DFT results

r2SCAN meta-GGA gives La_Hf in the TiN(001)–m-HfO2(010)–TiN(001) capacitor stack (in monoclinic HfO2, 8.3 Å from the outermost electrode layer at interface 1, site with 7 O nearest neighbours, areal density 9.4×10¹³ cm⁻²) (remark: one site in one model) a charge state of the defect when the electrode sets the Fermi level of -1 e, an electron transfer to the electrode from the defect (QTAIM/Bader), number of electrons of -0.43, a qB(La), the net Bader charge of 2.14 e and a nearest-neighbour distance of the La atom (La–O) of 2.24 angstrom.
LAK predicts that V_O in TiN(001)/m-ZrO2(010)/TiN(001) with 5.5×10¹⁴ cm⁻² extra O (in monoclinic ZrO2, 9.7 Å from the outermost electrode layer at interface 1, site with 4 Zr nearest neighbours, areal density 9.2×10¹³ cm⁻²) (remark: one site in one model) has a charge state of the defect when the electrode sets the Fermi level of 1 e and an electron transfer to the electrode from the defect (QTAIM/Bader), number of electrons of 0.37.